Simulation summary

Within r2SCAN, RbCeHgO$_3$ (space group Cm) is found to have a mass per unit volume of 6.68 g/cc, a formation energy with respect to competing phases of 63 meV/atom and an E$_{coh}$ of 4.56 eV per atom. Rh$_2$PdSi$_3$ (space group P2$_1$2$_1$2$_1$) was studied in r2SCAN, where its mass per unit volume equals 7.79 g/cc, its formation energy with respect to competing phases equals -11 meV/atom, its E$_{coh}$ equals 5.60 eV per atom and its DOS at E$_F$ equals 0.11 per eV per atom.